crystal & symmetry & system & theory & calculated band gap [eV] \\
\hline
monoclinic Na₂Li₂ZrO₄ & No. 12 & - & r²SCAN+D3(BJ)-ATM & 4.05 \\
HfPd2Si & P63/mmc & on the lattice of HfPd2Al & HISS & 0.00 \\
AsF4 & P1 & at 3 GPa & GW (G0W0@r²SCAN) & 8.07 \\
tetragonal ZnTl₂SnP₄ & No. 121 & - & HSE06 & 0.57 \\
monoclinic Rb₂CaThSe₄ & No. 10 & - & DD-PBE0 & 3.31 \\
Ca2TiPtO6 & I4/m & - & HSE06 & 2.58 \\
monoclinic K₃GeSe₃ & No. 12 & - & HSE06 & 2.86 \\
Bi2Si2O7 & C2/m & at 12 GPa & PBEsol & 2.83 \\
SnSi3 & Cmcm & -3% biaxial strain in the (001) plane & LDA & 0.00 \\
triclinic Zn₆S₂TeSe₃ & No. 1 & -0.75% uniaxial strain along [001] & HSE06 & 2.47 \\
trigonal RbK₅P₂ & No. 156 & +0.75% biaxial strain in the (0001) plane & LDA & 0.19 \\
tetragonal V₂WSi₂ & No. 127 & - & PBEsol & 0.00 \\